Calculated properties

CoFe(OH)4 (C2/m) | r2SCAN+rVV10 | calculated minimum direct energy gap 0.62 eV